DFT results

r²SCAN gives Sn₂GaHf₄N₂ [P6̄m2] a volume of 17 Å³/atom.